Computed values

PdNiSn4 (space group P4/mmm); LDA; lowest optical phonon at the zone centre (negative if imaginary) 72.65 cm⁻¹
Y6Ge3Se2S (space group C2/m), biaxially strained by +1.5% in the (001) plane; PBEsol; volume 23.9 Å³/atom